According to HSE, strontium selenite (SrSeO3) [Pnma, orthorhombic] has a computed smallest direct gap of 5.476 eV.

According to v2-sregTM, Ir3Ni7(110) [C2/m, monoclinic] (10.4 Å film) has a computed band gap of 0.00 eV.

At the LDA level, an atomically thin sheet of CdI2-type silicon disulfide (3 layers) shows a mean electron effective mass of 0.26 electron masses.

At the r²SCAN+SOC level, the (10-10) surface of MgLaCu2Ga2 [P-3m1] (11.0 Å film) (remark: doubtful: it includes the strain energy of another functional's geometry) shows a surface energy of 1.44 J/m².

According to BEEF-vdW, La3PAs2(001) [Immm, orthorhombic] (12.9 Å film) has a density of states within about 0.2 eV of the Fermi level of 0.206 states/eV per atom.

According to r²SCAN, W substituting for Zr in ZrTiPd [P4/nmm] (1 in 8) has a density of states within about 0.4 eV of the Fermi level of 0.789 states/eV per atom.

According to r²SCAN, Cs2SnCl2At2(100) [I4/mmm, tetragonal] (8.3 Å film) has an electron affinity of 2.75 eV.

At the optPBE-vdW level, RuCuZn2(11-20) [R-3m, rhombohedral] (13.4 Å film) (remark: doubtful: it includes the strain energy of another functional's geometry) shows a surface energy of 1.60 J/m².

According to GGA-PBEsol, neutral interstitial Sb in scandium antimonide (ScSb) [P63/mmc, hexagonal] (32-atom cell) has a density of states within about 0.4 eV of the Fermi level of 0.331 states/eV per atom.

According to r²SCAN, Sr substituting for Mg in Mg2GeO4 [Fd-3m] (1 in 8) has a lattice constant a of 8.416 Å, a mean distance from the doped site to its 6 nearest neighbours of 2.319 Å and a change in volume per atom of 6.232 %.

According to r²SCAN, Hg-site Au in HgZn2S2Se [P3m1, trigonal] (1 in 4) has a lattice constant a of 3.962 Å, a lattice constant c of 9.864 Å, a mean distance from the doped site to its 4 nearest neighbours of 2.458 Å and a change in volume per atom of -1.380 %.

According to r²SCAN, Ca2MgPAs [Cmc21] has a mean electron effective mass of 0.38 electron masses.